First-principles data

Task: estimate the rev-vdW-DF2 result for monoclinic ZrHfNaN3 (space group C2/m) (remark: doubtful: it includes the strain energy of another functional's geometry).
Answer: formation energy from the elements -1.6 eV/atom

Task: estimate the LDA result for monoclinic GaAlTe3 (space group P21/m).
Answer: formation energy from the elements -0.3 eV/atom

Task: estimate the HSE06 result for tetragonal Sn4CuIr (space group P4/mmm) (remark: doubtful: it includes the strain energy of another functional's geometry).
Answer: formation energy from the elements -0.1 eV/atom

Task: estimate the MS1 result for rhombohedral NiLaSi2 (space group R-3m).
Answer: formation energy from the elements -0.7 eV/atom